Calculated properties

With PET-MAD-S 1.6 (machine-learned potential), we obtain for tetragonal W-Rh-Pt compound W$_{6}$RhPt (P4/mmm, tetragonal) a formation enthalpy of 0.09 eV atom⁻¹.